Calculated properties

We ran HSE06 on r2SCAN+rVV10 geometries on aluminum and tantalum co-doped tetragonal-phase HfO2 (P42/nmc), at 3.12% and 3.12% of cation sites, respectively (stress-free, one quasi-random Hf30AlTaO64 cell) (remark: not checked against measurements; the tetragonal cell is distorted, and is tetragonal only on average) and found that its highest filled level relative to the polar Pca21 phase's (aligned at the anions) is -0.16 eV and its lowest empty level relative to the polar Pca21 phase's (aligned at the anions) is 0.20 eV.
We ran transition-state theory on RPBE with rev-vdW-DF2's prefactor on F adatom on bare TiN(111), Ti-terminated (remark: the same calculation in r2SCAN+rVV10 missed its lab check on barriers; the program warned about an electronic state; the slab's magnetism may be an artefact) and found that its rate per path of hopping in the easiest direction (25 °C) is 1.1e+08 s⁻¹, its rate per path of hopping in the easiest direction (100 °C) is 9.1e+08 s⁻¹, its rate per path of hopping in the easiest direction (250 °C) is 1.1e+10 s⁻¹ and its rate per path of hopping in the easiest direction (400 °C) is 4.1e+10 s⁻¹.
We ran ωB97M-V//ωB97X-D3(BJ) on the gas-phase dissociative ionization e⁻ + SiF2(OEt) → SiF2 + OEt⁺ (rearranged) + 2 e⁻ (remark: not checked against measurements) and found that its thermochemical threshold energy at 0 K is 8.88 eV.
When gaseous CoI (name: cobalt monoiodide) is calculated with binary-encounter-Bethe (BEB) theory on Hartree-Fock orbitals with an ωB97M-V threshold (remark: not checked against measurements; Hartree-Fock's electronic state may differ from DFT's), the peak total electron-impact ionization cross section is 8.83 Å² and the electron energy at the peak of the ionization cross section is 54 eV.